rVV10 gives a sheet of ordered ReS₀.₅Se₁.₅ (No. 2) (3L) a calculated direct gap E_g,dir of 1.098 eV.
r2SCAN gives strontium magnesium germanide (SrMgGe₃) (No. 63) an average volume per atom of 24 Å3/atom.
rigid-ion Morse (force field) predicts that the (112̄0) ilmenite-type zinc metastannate surface (No. 148) (5.3-Å-thick slab) has a γ_surf of 1.8 J/m2.
PBEsol predicts that the point defect V(N)⁰ (site 3 of 4) in Al₄ZnGeN₆ (No. 8) (36-atom simulation cell, with respect to the elemental phases) has a formation energy of 3.9 eV.
LDA predicts that intermetallic HfCuZn (No. 187) has a density of states within about 0.2 eV of the Fermi energy of 0.798 states/eV per atom and a mean carrier speed at the Fermi energy of 4.274 10⁵ m/s.
r2SCAN+D3(BJ) gives PtNbS₂TeSe (No. 1) an average distance from Te to its 3 nearest neighbors of 2.776 angstrom.
MACE-MPA-0 (machine-learned potential) gives intermetallic Ru₃Co₄Rh (No. 25) a transverse wave speed c_T in a polycrystalline solid of 3.342 km s⁻¹ and a Debye temperature (elastic) of 477.9 K.
PBEsol+DMFT predicts that a sheet of O3-cobalt dioxide (2L) has a largest long-lived d-shell local moment in the paramagnetic state of 0.659 μB, a max. instantaneous d moment of 1.557 μB and a mass enhancement factor of 1.888.
PBEsol gives a neutral O interstitial in Cd6SeTe5 (P1) (24-atom cell, from the pure elements) a formation energy of -0.2 eV.
HSE06 gives a neutral Ba vacancy in BaCu2Sb2 (P4/nmm) (30-atom cell, from the pure elements) (remark: doubtful: it includes the strain energy of another functional's geometry) a formation energy of 4.3 eV.
HSE06 gives the (010) Y₂Fe₂CSn₂ surface (No. 12) (6.1-Å-thick slab) (remark: doubtful) an E_vac − E_F of 4.1 eV.
r2SCAN predicts that a neutral Y vacancy (next to 2 Al and 4 Cl) in Y4AlCl5 (P-1) (30-atom cell, from the pure elements) has a formation energy of 0.8 eV.